Simulation summary

| Compound | Symmetry | Case | Functional | Remark | Result |
|---|---|---|---|---|---|
| C2 Ga1 Nb4 | Cmcm, #63 | - | PBEsol | - | net magnetic moment 0.00 μB per atom |
| In3 S6 Sc1 | R3, #146 | - | HSE06 | - | theoretical least direct gap 2.51 eV; theoretical band gap with spin-orbit coupling 2.37 eV |
| As2 Ir2 La1 | P4/nmm, #129 | - | r²SCAN+rVV10 | - | net magnetic moment 0.00 μB per atom |
| AgCu2PSe4 | I-42m | (213) surface | r²SCAN+rVV10 | may be polar | surface energy 0.50 J/m² |
| Mg3Mo2O9 | P21/m | - | r²SCAN | - | electronic permittivity by r2SCAN 2.87 |
| Bi1 Mn2 O5 | Pbam, #55 | - | r²SCAN, with faces that a learned potential relaxed and DFT didn't | - | formation energy of a 5 nm particle, from slabs that a learned potential relaxed and DFT didn't -1.771 eV per atom |
| K1 La1 Se4 Si1(001) | P21, #4 | - | r²SCAN | - | ionization potential 4.38 eV |
| Ir2 Mn1 | I41/amd, #141 | ion: Ir, by: vacancy, directions: 1 | r²SCAN (on a learned potential's structures, which DFT didn't relax again where its forces were small, with any size correction from that potential's own relaxations) | - | migration barrier for Ir by vacancies along the easiest path 2.07 eV |